compound & symmetry & functional & bulk modulus [GPa] \\
\hline
tetragonal Ti2SiAsTe2 & P-4m2 & rVV10 & 50 \\